DFT results

Th4AuBi2As (P4/mmm, tetragonal); r2SCAN+rVV10; average volume per atom: 27.5 Å³/atom
Cs3Cu5Mg3F24 (Cm); r2SCAN+U; average volume per atom: 14.9 Å³/atom